crystal & case & functional & remark & result \\
\hline
amorphous phase of HfO$_2$ & reaction Hf-O + H2O → Hf-OH + H-O of one molecule with one Hf-O bond, at one 1.92 Å bond picked for a low transition state and for a low product, with the attacked Hf bonded to 7 O, and the leaving O to 2 Hf at an angle of 113° to the bond, with the molecule beside it, before it reacts & r2SCAN+rVV10 & a learned potential made the glass; other bonds change too & Bader effective charge of the Hf being attacked 2.62 e; Bader charge of the leaving oxygen -1.24 e; Bader charge of the oxygen from the molecule -1.33 e; q$_{Bader}$(transferred H) 0.66 e \\
amorphous phase of HfSiO$_4$ & reaction Hf-O + H2O → Hf-OH + H-O of one molecule with one Hf-O bond, at one 2.07 Å bond picked as typical, with the attacked Hf bonded to 6 O, and the leaving O to 3 Hf at angles of 98° and 138° to the bond, before the molecule comes & r2SCAN+rVV10 & a learned potential made the glass & Bader effective charge of the Hf being attacked 2.64 e; Bader charge of the leaving oxygen -1.26 e \\